Task: estimate the r²SCAN result for monoclinic HfCrNb2C4 (hafnium chromium niobium carbide) (space group C2/m, No. 12) (spins alternating (010) planes).
Answer: magnetization M 0.00 μB/atom

Q: What does r²SCAN+rVV10 give for CrAu2 (space group I4/mmm) (-1.2% uniaxial strain along [001])?
A: The magnetization M is 0.00 μB/atom.

Task: estimate the r²SCAN+rVV10 result for orthorhombic K2MnSe2 (potassium manganese selenide) (space group Ibam, No. 72) (remark: not the ground state).
Answer: magnetization M 1.00 μB/atom

Q: What does PBEsol give for orthorhombic Ti3Co5 intermetallic (space group Cmmm, No. 65) (+1% uniaxial strain along [001], other dimensions held)?
A: The magnetization M is 0.08 μB/atom.